First-principles data

compound	space group	system	method	result
ordered Ge₀.₇Si₀.₃	R3m	-3% isotropic strain within the (0001) plane	GFN1-xTB (tight binding)	E(ε) − E(0) 21.17 meV atom⁻¹; mean in-plane stress σ∥ (positive = tensile) -4.935 GPa
ordered Ge₀.₇₅Si₀.₂₅	R3̄m	+1.5% isotropic strain within the (0001) plane	r2SCAN	computed Eg (direct) 0.462 eV